DFT (PBEsol) gives Pd substituting for Pt in PtCuAl (space group P-3m1) (1 in 12) an energy of substitution of 0.18 eV. PET-OMAD-S (machine-learned potential) gives a titanium atom occupying a tantalum lattice site in trigonal Ta2LaBa3O9 (space group No. 164) (1 in 6) an energy of substitution of -1.65 eV. r2SCAN+SOC gives an yttrium atom occupying a scandium lattice site (next to 4 Ga, 3 Pd and 1 Rh) in rhombohedral Ga2PdRhSc4 (space group No. 166) (1 in 16) (remark: doubtful: it includes the strain energy of another functional's geometry) an energy of substitution of 0.24 eV. PET-OMat-S (machine-learned potential) predicts that a germanium atom occupying a niobium lattice site in AlNb2C MAX phase (1 in 16) has an energy of substitution of 3.85 eV. r2SCAN+SOC predicts that a calcium atom occupying a strontium lattice site in orthorhombic Al4Ga3MgSr2 (space group No. 21) (1 in 6) (remark: doubtful: it includes the strain energy of another functional's geometry) has an energy of substitution of 0.19 eV. DFT (r2SCAN) predicts that Sc substituting for Ta (site 1 of 2) in Ta3Mo13 (space group Amm2) (1 in 6) (remark: doubtful) has an energy of substitution of 0.92 eV. SevenNet-l3i5 (machine-learned potential) gives an aluminum atom occupying a gallium lattice site in tetragonal Ga4NPAs2 (space group No. 121) (1 in 16) an energy of substitution of -0.79 eV. DFT (PBEsol) gives a fluorine atom occupying a nitrogen lattice site in orthorhombic AlHf3N (space group No. 63) (1 in 6) an energy of substitution of 1.20 eV. MACE-MPA-0 (machine-learned potential) predicts that a lead atom occupying a tin lattice site in triclinic SnY2Te4 (space group No. 2) (1 in 5) has an energy of substitution of -0.30 eV. PET-OMat-S (machine-learned potential) gives a tellurium atom occupying a bromine lattice site in monoclinic HgBa2O2Br2 (space group No. 12) (1 in 8) an energy of substitution of 2.66 eV. r2SCAN+rVV10+SOC gives a magnesium atom occupying a titanium lattice site in tetragonal Co3Ru3WTi (space group No. 115) (1 in 4) an energy of substitution of 2.28 eV. PET-MAD-S 1.6 (machine-learned potential) predicts that a gallium atom occupying an aluminum lattice site (next to 5 Al, 4 Ni, 4 Ru and 1 Ti) in tetragonal Al2NiRu2Ti (space group No. 99) (1 in 8) has an energy of substitution of 0.59 eV. r2SCAN+rVV10 predicts that Y substituting for Mn in MnCo2Ge (space group Fm-3m) (1 in 8) has an energy of substitution of 1.34 eV. DFT (r2SCAN) predicts that a nickel atom occupying a gold lattice site (next to 9 Au and 1 In) in tetragonal InAu5 (space group No. 123) (1 in 20) has an energy of substitution of 0.56 eV. MACE-MPA-0 (machine-learned potential) predicts that a lead atom occupying a germanium lattice site in α-germanium(II) telluride (space group No. 160) (1 in 27) has an energy of substitution of -0.33 eV. MACE-MPA-0+D3(BJ) (machine-learned potential) predicts that a lithium atom occupying a tin lattice site in 2H-stannic sulfide (1 in 9) has an energy of substitution of 1.49 eV. MACE-MPA-0 (machine-learned potential) gives Mn substituting for Ni (4-fold site) in CaLa2Ni4Ga2 (space group C2/m) (1 in 12) an energy of substitution of 0.98 eV. rVV10 gives a molybdenum atom occupying a hafnium lattice site in CdI2-type hafnium(IV) selenide (1 in 9) an energy of substitution of 3.27 eV. hybrid DFT (HSE06) predicts that a lead atom occupying a gallium lattice site (next to 1 As, 2 P and 1 Sb) in orthorhombic Ga3PAsSb (space group No. 31) (1 in 12) (remark: doubtful: it includes the strain energy of another functional's geometry) has an energy of substitution of 1.86 eV. mBEEF predicts that a carbon atom occupying a sulfur lattice site (3-fold site) in cubic Al5S8 (space group No. 216) (1 in 32) (remark: doubtful: it includes the strain energy of another functional's geometry) has an energy of substitution of -0.28 eV. DFT (r2SCAN) gives a bismuth atom occupying a zirconium lattice site in cubic Zr3MgN (space group No. 221) (1 in 24) an energy of substitution of 3.09 eV. hybrid DFT (HSE06) gives a chlorine atom occupying an oxygen lattice site in cubic barium ferroniobate (Ba2FeNbO6) (space group No. 225) (1 in 24) (remark: not the ground state; doubtful: it includes the strain energy of another functional's geometry) an energy of substitution of 3.20 eV. hybrid DFT (HSE06) gives a lead atom occupying a silver lattice site (site 2 of 2) in tetragonal SnAg2MgTe4 (space group No. 82) (1 in 8) (remark: doubtful) an energy of substitution of 0.92 eV. r2SCAN+SOC predicts that a cadmium atom occupying an antimony lattice site in stephanite (Ag5SbS4) (1 in 4) (remark: doubtful: it includes the strain energy of another functional's geometry) has an energy of substitution of 0.46 eV.